Computed values

Q: What does RPBE give for the (10-10) surface of VN (vanadium nitride) (P63/mmc) (4.8 Å thick film)?
A: The specific surface energy is 2.0 J m-2.

Q: What does LDA give for L21 ZrCu2Al(110) surface (6.6 Å thick film) (remark: doubtful: it includes the strain energy of another functional's geometry)?
A: The specific surface energy is 2.3 J m-2.

Q: What does GGA-PBE give for the (100) surface of TaNbTe8 (tantalum niobium telluride) (P422) (13.0 Å thick film) (remark: doubtful: it includes the strain energy of another functional's geometry)?
A: The specific surface energy is 0.0 J m-2.

Q: What does PET-OMat-S+D3(BJ) (machine-learned potential) give for beta-NaFeO2-type magnesium silicon nitride(100) surface (7.9 Å thick film)?
A: The specific surface energy is 2.3 J m-2.

Q: What does LDA give for the (100) surface of SnO2 (tin dioxide) (I-4) (10.0 Å thick film) (remark: doubtful: it includes the strain energy of another functional's geometry)?
A: The specific surface energy is 0.0 J m-2.

Task: estimate the SevenNet-l3i5 (machine-learned potential) result for the (110) surface of ZnO (F-43m) (8.0 Å film).
Answer: specific surface energy 0.9 J m-2

Task: estimate the GGA-PBEsol result for delafossite PdCoO2(11-20) surface (R-3m) (8.6 Å thick film) (remark: doubtful: it includes the strain energy of another functional's geometry).
Answer: specific surface energy 1.8 J m-2

Q: What does Tersoff (force field) give for CSi3(11-20) surface (R3m) (6.6 Å thick film)?
A: The specific surface energy is 1.4 J m-2.